When monoclinic HfSe3(001)/orthorhombic GdAlO3(001) is calculated with r2SCAN+rVV10 with HSE06 band edges (remark: 4f levels left out), the valence band lineup (HfSe3 measured from GdAlO3) is 1.51 eV and the conduction band lineup (HfSe3 measured from GdAlO3) is -4.50 eV.

We ran r2SCAN with HSE06 band edges on Sm on GaN(0001) (remark: this method failed its lab check; 4f levels left out) and found that its n-type barrier height is 1.20 eV and its p-type barrier height is 1.95 eV.

When the Si–amorphous Sc0.9Al0.1O1.5 interface is calculated with dielectric-dependent PBE0 (remark: a learned potential made the glass; this method failed its lab check), the calculated insulator band gap is 5.959 eV.

We ran r2SCAN+rVV10 with HSE06 band edges on PtTe2/ML GaTe (remark: this method failed a lab check: a barrier's change between two contacts, against spectra) and found that its n-type barrier height is 0.814 eV and its p-type barrier height is 1.308 eV.

When the TaN-terminated Ta2N(−12−11)/Zn(0001) interface is calculated with r2SCAN+rVV10, the ideal work of separation (W_sep) is 2.56 J/m^2, the Young's contact angle is 0 degrees and the interface distance d_int is 2.16 angstrom.

We ran r2SCAN+rVV10 on R3m MoS2(0001) on R-3m Bi2Te3(0001) and found that its separation work is 0.26 J/m^2, its minimum atom–atom distance between film and substrate is 3.47 angstrom and its interface dipole is 0.20 eV.

When hexagonal Nb3Te4(10-10)/cubic CdF2(110) is calculated with r2SCAN+rVV10 with HSE06 band edges (remark: this method failed a lab check: a barrier's change between two metals on one substrate), the n-type barrier height is 0.19 eV and the p-type barrier height is 5.04 eV.

When monolayer Sb2Te3 on graphite is calculated with r2SCAN+rVV10 with HSE06 band edges (remark: this method failed a lab check: a barrier's change between two contacts, against spectra), the n-type barrier height is 0.202 eV and the p-type barrier height is 0.532 eV.

We ran dielectric-dependent PBE0 on amorphous Ti0.8Sc0.2O1.63N0.18 on Si3Ge (remark: a learned potential made the glass; this method failed its lab check) and found that its calculated insulator band gap is 4.063 eV.

When the Li3PO4(010)/Ir(001) interface is calculated with r2SCAN+rVV10, the interface distance d_int is 2.24 angstrom.

We ran r2SCAN+rVV10 on tetragonal CdSnP2(101) deposited on SiC(110) (F-43m) and found that its separation work is 1.97 J/m^2, its minimum atom–atom distance between film and substrate is 1.84 angstrom and its interface dipole is 0.16 eV.

We ran r2SCAN+rVV10 on half-Heusler NbFeSb(110) deposited on orthorhombic LaYO3(100) and found that its separation work is 2.10 J/m^2, its minimum atom–atom distance between film and substrate is 1.99 angstrom and its interface dipole is 1.48 eV.